Calculated properties

## NiV₃N in Pm3̄m, No. 221
BEEF-vdW results
formation enthalpy: -0.50 eV atom⁻¹

## CS₂ in Pbcn, No. 60
SG4 results
calculated VBM–CBM gap: 2.81 eV

## ordered Li₃Pb₂Ta₀.₅Nb₀.₅N₄ in C2, No. 5, with the lattice vectors of Li₆Ba₄TaNbN₈
DFT-HSE06 results
calculated minimum direct band gap: 1.999 eV
median photon energy of the optical transitions: 5.049 eV

## PdFr₂F₆ in Fm3̄m, No. 225
DFT-r2SCAN results
absorption edge at α = 10 μm⁻¹: 4.256 eV
reflectivity at 589 nm: 6.965 %
index of refraction n for 589 nm light: 1.717
optical extinction coefficient at a wavelength of 589 nm: 0.000
index of refraction n for 193 nm light: 0.421
optical extinction coefficient at a wavelength of 193 nm: 0.204

## C₁₄H₁₆Cu₂N₈S₄ in P1̄, No. 2, at p = 1.5 GPa
HSE06+D3(BJ) results
magnetic moment per atom: 0.05 μB/atom

## NaZn2AlSe4 in P1
DFT-PBEsol results
crystallographic density Dx: 4.255 g/cm³
average nearest-neighbor distance: 2.433 angstrom
lattice constant a: 6.878 angstrom
b lattice parameter: 7.058 angstrom
c-axis lattice parameter: 8.411 angstrom

## beta-TeO₂, (001)-plane biaxial strain: -4.5%
HSE06+D3 results
remark: doubtful: two programs disagree under rev-vdW-DF2
strain energy: 18.91 meV/atom

## TaNO₂F₆ in C2/m, No. 12
rev-vdW-DF2 results
formation enthalpy: -2.24 eV atom⁻¹

## PdLuLiGe in F4̄3m, No. 216
DFT-PBEsol results
formation enthalpy: -0.74 eV atom⁻¹

## TiSc₂C₂ in C2/m, No. 12
DFT-PBEsol results
reflectivity at 589 nm: 43.53 %
index of refraction n for 589 nm light: 2.823
optical extinction coefficient at a wavelength of 589 nm: 2.320
index of refraction n for 193 nm light: 1.558
optical extinction coefficient at a wavelength of 193 nm: 1.887

## Ca₄SbBr₅ in C2/m, No. 12, +1.5% [010] uniaxial strain
DFT-r2SCAN results
calculated VBM–CBM gap: 1.79 eV

## CaRbSbBr₆ in P3̄1m, No. 162
HLE17 results
directional harmonic mean hole mass ⟨1/mh*⟩⁻¹: 2.693 m_0